We ran SevenNet-0 (machine-learned potential) on Ba2Ag5YSe5S (Cm) and found that its lowest optical-branch frequency at the BZ center (negative for an imaginary mode) is 25.89 cm^-1.